DFT results

Calculations on a sheet of NaCN4H3O in Pmma (1 layer) with MS1 yield an electron effective mass of 1.13 m_0.

With r2SCAN, we obtain for ordered MgAl₁.₅In₀.₅Te₄ in Pm an electron effective mass of 0.21 m_0.

Calculations on a sheet of InGaSe3 in C2/m (2 layers) with PBEsol+D3(BJ) yield an electron effective mass of 0.17 m_0.

With r2SCAN, we obtain for ordered Zn₁.₅Cd₀.₅As₂O₇ in P1 an electron effective mass of 0.31 m_0.

With r2SCAN, we obtain for FeSi-type OsSi in P213 (remark: doubtful: two programs disagree under PBEsol) an electron effective mass of 2.29 m_0.

Calculations on ordered Y₂Se₁.₅S₀.₅Te in C2 with r2SCAN yield an electron effective mass of 0.41 m_0.

With rev-vdW-DF2, we obtain for WSSe in Pmma (remark: doubtful) an electron effective mass of 0.48 m_0.

Calculations on KInO₂ in P6₃/mmc with PBEsol yield an electron effective mass of 0.31 m_0.

Calculations on a freestanding sheet of CaOCl in C2/m (3 layers) with r²SCAN+D3(BJ)-ATM (remark: doubtful) yield an electron effective mass of 0.85 m_0.

With r2SCAN, we obtain for Rb₃RhF₆ in P3̄m1 (remark: doubtful) an electron effective mass of 4.38 m_0.

With LDA, we obtain for spinel magnesium orthogermanate an electron effective mass of 0.33 m_0.

Calculations on ordered Cs₀.₂₅K₀.₂₅Na₂.₅As in C2/m with r2SCAN (remark: doubtful: the gap is so narrow that the bands may be inverted) yield an electron effective mass of 0.09 m_0.

Calculations on TaNbO₅ in Cm with GLLB-SC yield an electron effective mass of 0.95 m_0.

With HSE06, we obtain for Rb₃RhH₆ in Fm3̄m an electron effective mass of 0.53 m_0.

Calculations on Li2Cu2TiS4 in I-42m with r2SCAN yield an electron effective mass of 1.83 m_0.

Calculations on Tl₂ZnSiTe₄ in I4̄2m with vdW-DF2 yield an electron effective mass of 0.43 m_0.